Simulation summary

Compound  Symmetry  Case  Method  Remark  Result
zinc-blende InP  F-43m  diffusion of interstitial La, path: the lowest for long-range travel, charge +3  r2SCAN meta-GGA  a rival form or path lies close; this method missed its lab check  migration volume (positive if pressure raises the barrier) -6.1 Å³; slope of the migration barrier with tensile biaxial strain in the (001) plane (minimum over orientations) -4 meV/%; slope of the migration barrier with tensile biaxial strain in the (001) plane (maximum over orientations) 37 meV/%; slope of the migration barrier with tensile strain under uniaxial stress along [110] (minimum over orientations) -16 meV/%; slope of the migration barrier with tensile strain under uniaxial stress along [110] (maximum over orientations) 31 meV/%
zinc-blende ZnS  -  diffusion of Zn-site Sn via Zn vacancies, path: the lowest for long-range travel, charge 0  HSE06 hybrid DFT  a rival form or path lies close; not checked against measurements  migration volume (positive if pressure raises the barrier) 4.9 Å³; slope of the migration barrier with tensile biaxial strain in the (001) plane (minimum over orientations) -47 meV/%; slope of the migration barrier with tensile biaxial strain in the (001) plane (maximum over orientations) 37 meV/%; slope of the migration barrier with tensile strain under uniaxial stress along [110] (minimum over orientations) -27 meV/%; slope of the migration barrier with tensile strain under uniaxial stress along [110] (maximum over orientations) 41 meV/%
bixbyite Y2O3  -  diffusion of Y-site Be via Y vacancies, path: the lowest for long-range travel, charge -4  GGA-PBEsol  the pair may not be bound; a rival form or path lies close; not checked against measurements  migration volume (positive if pressure raises the barrier) 2.5 Å³; slope of the migration barrier with tensile biaxial strain in the (001) plane (minimum over orientations) -152 meV/%; slope of the migration barrier with tensile biaxial strain in the (001) plane (maximum over orientations) 94 meV/%; slope of the migration barrier with tensile strain under uniaxial stress along [110] (minimum over orientations) -106 meV/%; slope of the migration barrier with tensile strain under uniaxial stress along [110] (maximum over orientations) 51 meV/%
cubic Sc2O3  Ia-3  Pd migration by the interstitial mechanism, path: the lowest for long-range travel, charge 0  HSE06 hybrid DFT  a rival form or path lies close; not checked against measurements  migration volume (positive if pressure raises the barrier) 4.0 Å³; slope of the migration barrier with tensile biaxial strain in the (001) plane (minimum over orientations) -78 meV/%; slope of the migration barrier with tensile biaxial strain in the (001) plane (maximum over orientations) -16 meV/%; slope of the migration barrier with tensile strain under uniaxial stress along [110] (minimum over orientations) -132 meV/%; slope of the migration barrier with tensile strain under uniaxial stress along [110] (maximum over orientations) 73 meV/%
rhombohedral AlLaO3  R-3c  diffusion of interstitial Fe, path: the lowest for long-range travel along one line, charge +3  HSE06 hybrid DFT  rough, as the host's stress is far from linear; a rival form or path lies close; not checked against measurements  migration volume (positive if pressure raises the barrier) 5.7 Å³
Si2N2O  Cmc21  Co migration by the interstitial mechanism, path: the lowest for long-range travel along one line, charge +1  r2SCAN meta-GGA  a rival form or path lies close; not checked against measurements  migration volume (positive if pressure raises the barrier) 6.8 Å³